Calculated properties

Formula  Space group  Case  Theory  Remark  Result
O vacancy decorated with two H atoms in amorphous InGaZnO₄ quenched at 3 K/ps  -  -  HSE06 (relaxed in HSE06)  a learned potential made the glass; not checked against measurements; the RPA puts such levels lower in energy  standard deviation over sites of the transition level (+2/0) 0.18 eV; standard deviation over sites of the transition level (+2/0, after any downhill hop at each charge) 0.22 eV
the aqueous reaction H2O + H16GeSi9 (SMILES [SiH2]1[SiH]2[SiH2][SiH]3[SiH2][SiH]1[SiH2][GeH]([SiH2]2)[SiH2]3) → H18GeOSi9 (SMILES [OH][GeH]1[SiH2][SiH]2[SiH2][SiH]([SiH3])[SiH2][SiH]([SiH2]2)[SiH2]1)  -  undissociated molecules at 1 mol/L in pure water, no explicit solvent  r2SCAN-D4/SMD//B3LYP-D4  checked against only a few measurements  Gibbs energy of reaction at 25 °C 41.3 kJ/mol
a-InZnO (In:Zn = 1:5)  -  Zn atom (bonded to 4 O; 3.65 Å from the defect) at an O vacancy (charge 0; the missing O was bonded to 1 In and 4 Zn; nearest metals Zn at 1.7 Å, Zn at 1.7 Å, In at 2.3 Å, Zn at 2.3 Å and Zn at 2.4 Å)  r2SCAN  not checked against measurements; a learned potential made the glass; it may ionize in a larger cell; with the core hole its sign may differ  initial-state Zn 1s binding-energy shift (relative to its element's mean in the defect-free film) -0.04 eV; initial-state Zn 1s binding-energy shift (relative to the same atom without the defect) -0.09 eV
vapor-phase H₂O addition to MoOF₄ producing Mo(OH)₂F₄  -  -  transition-state theory with Eckart tunneling on CCSD(T)//ωB97X-D3(BJ)  not checked against measurements; may be far slower at low pressure; its basis overbinds saddles with such heavy atoms, so the barrier is probably too low  log10 of the rate constant in cm³ molecule⁻¹ s⁻¹ (100 °C, high-pressure limit) -29.6; log10 of the rate constant in cm³ molecule⁻¹ s⁻¹ (200 °C, high-pressure limit) -26.2; log10 of the rate constant in cm³ molecule⁻¹ s⁻¹ (300 °C, high-pressure limit) -23.9; log10 of the rate constant in cm³ molecule⁻¹ s⁻¹ (400 °C, high-pressure limit) -22.3
niobium nitride  P6̄m2, hexagonal  Cu diffusing by the vacancy mechanism, on Nb's site, paired with a vacancy of Nb  optB86b-vdW on r2SCAN geometries  the same calculation in r2SCAN missed its lab check  activation energy of diffusion at a fixed vacancy concentration 1.94 eV
3C-SiC  F-43m  Pd migration by the interstitial mechanism, path: the lowest for long-range travel, charge 0  r2SCAN  not checked against measurements  migration barrier 1.83 eV
one Si atom in Rh(110) (substitutional site, top surface layer)  -  -  RPBE on rescaled rev-vdW-DF2 geometries  the same calculation in rev-vdW-DF2 missed its lab check on pure metals  substitution energy (Si taken from solid Si, Rh returned to solid Rh) -2.10 eV; segregation energy (from the like site 5.2 Å deep, negative if this site is favored) -0.75 eV
C6* chain scission to 2 CCC* on Ru(0001)  -  chain-C6: a chain of bare carbon atoms  optB88-vdW//rev-vdW-DF2  not checked against measurements  reaction energy (each species adsorbed separately) -0.37 eV
substitutional Al on the Ni site in amorphous Zr₆₁Ni₃₉  -  mean over sites  PBEsol on r2SCAN geometries  not checked against measurements; a learned potential made the glass; some hops differ from the host atom's; only 2 sites gave a value; sites were chosen for an easy hop of the host's atom  binding energy to a neighbouring Ni vacancy (positive if they attract) -0.13 eV
Al-terminated γ-TiAl(110) surface with adsorbed Al(N(CH₃)₂)2I  -  -  detailed balance with unit sticking on rev-vdW-DF2  this method missed its lab check on binding energies  log10 of the desorption rate constant in s⁻¹ (200 °C) -10.1; log10 of the desorption rate constant in s⁻¹ (300 °C) -4.8; log10 of the desorption rate constant in s⁻¹ (400 °C) -1.2
gaseous Mo(O2CH)3⁺  -  triplet, cation of: tris(formato)molybdenum  B2GP-PLYP-D3(BJ)//ωB97X-D3(BJ)  the singlet is spin-contaminated, so the true gap is probably about twice this  electronic energy of the singlet relative to the triplet 0.41 eV
gadolinium- and titanium-doped Pca2_1 HfO₂ with the two dopants on 6.25% and 3.12% of the cation sites respectively and 1.56% of the O sites vacant for charge compensation  -  stress-free, one quasi-random Hf29Gd2TiO63 cell, lowest unconstrained path found for polarization reversal in 32 formula units  HSE06 on r2SCAN+rVV10 geometries  not checked against measurements  switching barrier 30.6 meV per formula unit
shorted parallel-plate capacitor made of (0001)-oriented WZ GaN and (111)-oriented, nitrogen-terminated ZrN electrodes  -  8 cation planes thick, rock-salt ZrN strained to fit the film, abrupt single-domain model  r2SCAN+rVV10  not checked against measurements  out-of-plane strain in the film's middle (relative to the bulk at the same in-plane lattice) -0.1 %; mean out-of-plane polar cation-anion offset in the bulk 0.64 Å
a free-standing (-111) film of 2 cation layers cut from monoclinic (P21/c) HfO2  -  with 4 H2O taken up on each face per 44 Å² cell  HSE06 on r2SCAN+rVV10 geometries  not checked against measurements; some molecules are loosely bound and turn easily; sensitive to the arrangement of H; the k-mesh can miss a band edge  electron affinity (from the bulk band edge, mean of both faces) 0.42 eV
the gas-phase reaction In(dmap)3 + H2O → In(OH)(dmap)2 + Hdmap  -  dmap: 1-dimethylamino-2-propoxo  transition-state theory on ωB97M(2)//PBE0-D3(BJ)  not checked against measurements; the saddle lies below the separated products; the reactants first form a complex; the barrier from the reactants' complex may be much higher  log10 of the rate per molecule in s⁻¹ under 100 Pa of the co-reactant (200 °C) 2.7; log10 of the rate per molecule in s⁻¹ under 100 Pa of the co-reactant (300 °C) 2.6; log10 of the rate per molecule in s⁻¹ under 100 Pa of the co-reactant (400 °C) 2.5
Al-terminated RuAl(100) with an adsorbed O atom  -  -  r2SCAN+rVV10//rev-vdW-DF2  the same calculation in rev-vdW-DF2 missed its lab check  formation energy (against H2O(g) and H2(g)) -0.95 eV
α-quartz silica  P3₂21, trigonal  P incorporated on the O sublattice, in its lowest form at each charge  HSE06  the supercell may bias an open shell's anisotropy; not checked against measurements  slope of the formation energy with tensile biaxial strain in the (001) plane (charge 0) -94 meV/%; slope of the formation energy with tensile strain under uniaxial stress along [100] (charge 0, minimum over orientations) -77 meV/%; slope of the formation energy with tensile strain under uniaxial stress along [100] (charge 0, maximum over orientations) -27 meV/%
Pca2₁ HfO₂ with 3.12% Sr on cation sites, compensated by vacancies on 1.56% of O sites  -  clamped to the polar phase's (111) plane at -2% biaxial strain, in its own lowest orientation, one quasi-random Hf31SrO63 cell  PBEsol  not checked against measurements  energy relative to the polar Pca21 film 0.0 meV per formula unit
gaseous GaMe2(NiPr2)  -  name: (diisopropylamido)dimethylgallium  ωB97M-V//ωB97X-D3(BJ)  not checked against measurements; the ion is at best metastable  adiabatic electron affinity -0.24 eV; anion vertical detachment energy 0.59 eV
amorphous multicomponent oxide with In, Ga and Zn cations in a mole ratio of 1:3:6  -  O atom (bonded to 1 Ga and 2 Zn; 3.61 Å from the defect) at interstitial H (charge +1; as a hydroxyl; nearest metals Zn at 2.4 Å, Zn at 2.5 Å, Zn at 2.5 Å, Zn at 2.6 Å and Ga at 2.8 Å)  r2SCAN  such values missed their lab check; a learned potential made the glass  quadrupole coupling C_Q of ¹⁷O -4.47 MHz; field-gradient asymmetry η 0.85
amorphous TiO₂ surface bearing 4.1 OH groups per nm²  -  reaction O-H* + Ru(EtCp)(dmpd) → O-Ru(EtCp)* + Hdmpd (Ru(EtCp)(dmpd) = (2,4-dimethylpentadienyl)(ethylcyclopentadienyl)ruthenium), 1.46 nm² cell, gas at 10 Pa  transition-state theory on rev-vdW-DF2//r2SCAN+rVV10  this method missed its lab check on sticking probabilities; a lower path may exist; one patch of a glass that a learned potential made; the product can fall back, so it assumes a further step that takes 1 s  log10 of the net rate per site in s⁻¹, ignoring competing reactions (150 °C) -2.9; log10 of the net rate per site in s⁻¹, ignoring competing reactions (250 °C) -1.3; log10 of the net rate per site in s⁻¹, ignoring competing reactions (350 °C) -0.4; log10 of the net rate per site in s⁻¹, ignoring competing reactions (450 °C) 0.0
aqueous cleavage of the Si-As bond of SiH2(OH)-AsH2 (a cluster model of arsenic-doped silicon) by F⁻  -  3 further explicit waters, etchant at 1 mol/L, associative path  r2SCAN-D4/SMD//B3LYP-D4  this method missed its lab check  Gibbs energy barrier at 25 °C (largest rise from the reactants or any minimum reached first) 39.2 kJ/mol; log10 of the Eyring rate per bond in s⁻¹ (25 °C, 1 mol/L of etchant) 5.9
intermediate species in the vapor-phase ligand exchange of Rh(CH₂CHCH₂)(CO)₂ with BH₃ producing RhH(CO)₂ and BH₂CH₂CHCH₂  -  singlet, with both the old and the new bonds  ωB97M-V//ωB97X-D3(BJ)  not checked against measurements  enthalpy at 298 K relative to the separated reactants -78.7 kJ/mol
Cu_n (n = 4) on a fluorinated α-Al₂O₃(0001) slab with 15.3 bridging F per nm²  -  lowest form found, unreacted with the surface  rev-vdW-DF2  the same calculation in r2SCAN+rVV10 missed its lab check  binding energy per atom against isolated adatoms (positive if bound) 1.54 eV; energy to detach one atom as an isolated adatom 2.54 eV; energy per atom relative to the bulk metal 1.96 eV; binding energy per atom against free atoms (positive if bound) 1.64 eV; energy to split into adsorbed clusters of 2 and 2 atoms 1.68 eV
gas-phase dissociation Co(CO)(NO)(SMe2) → Co(NO)(SMe2) + CO  -  -  r2SCAN-D4//ωB97X-D3(BJ)  not checked against measurements  bond dissociation energy at 0 K 2.18 eV
P + W system (two neutral atoms in free space)  -  lowest electronic state found, the interaction energy over the bare nuclei's repulsion  scalar-relativistic r2SCAN  not checked against measurements  screening function (0.25 Å apart) 0.161; screening function (0.3 Å apart) 0.123; screening function (0.35 Å apart) 0.0961; screening function (0.4 Å apart) 0.0763; screening function (0.45 Å apart) 0.0609; screening function (0.5 Å apart) 0.0486
aqueous conversion of [Fe(CN)(H2O)5]²⁺ (octahedral, sextet, ligand bound by 1 C) to [Fe(HCN)(OH)(H2O)5]²⁺ (pentagonal bipyramidal, sextet, ligand bound by 1 N, protonated at C)  -  balanced by liquid water; ligand, in any protonation state: cyanide  r2SCAN-D4/SMD//B3LYP-D4 with no outer waters  not checked against measurements  standard Gibbs energy change at 25 °C 4.5 kJ/mol
rearranged hydroxylated hexagonal La₂O₃(0001) surface with OH groups, after substitution of Cl for 5.0 OH per nm²  -  removal of one surface atom as LaCl3(g), 1.20 nm² cell  r2SCAN+rVV10  not checked against measurements; a rebuilt layer, which a real surface needn't reach; an upper bound  removal energy (at the easiest site found, with any ligands taken from the surface) 7.23 eV
gaseous Ir(MeCp)2  -  name: bis(methylcyclopentadienyl)iridium  ωB97X-D3(BJ)  -  shortest Ir-C distance (center to ligand) 2.181 Å; longest Ir-C distance (center to ligand) 2.453 Å; MeCp-Ir-MeCp angle 177 degrees
gaseous Zn(vinyl)2  -  -  PBE0-D3(BJ)  -  dipole moment 0.10 D; HOMO energy -7.41 eV; computed HOMO-LUMO gap 6.66 eV; zero-point energy 218.1 kJ/mol; standard entropy at 298 K 352 J/(mol K); harmonic wavenumber of the strongest infrared band 994 cm-1
Mo on S's site beside a vacancy of S in the same plane in free-standing monolayer 2H-MoS2  -  -  r2SCAN+rVV10  such values missed their lab check  transition level above valence band (+1/0) 0.33 eV; transition level below conduction band (+1/0) 1.44 eV; transition level relative to the vacuum level (+1/0) -5.83 eV; transition level above valence band (0/-1) 1.42 eV; transition level below conduction band (0/-1) 0.35 eV; transition level relative to the vacuum level (0/-1) -4.74 eV
trimolybdenum silicide  Pm3̄n, cubic  C interstitial  RPBE  not checked against measurements  formation energy relative to that of C's most stable site (extreme Mo-rich limit, where a native defect costs no energy) 0.86 eV; formation energy relative to that of C's most stable site (extreme Si-rich limit, where a native defect costs no energy) 0.56 eV; formation energy relative to that of C's most stable site (chemical potentials midway between their two extremes) 0.13 eV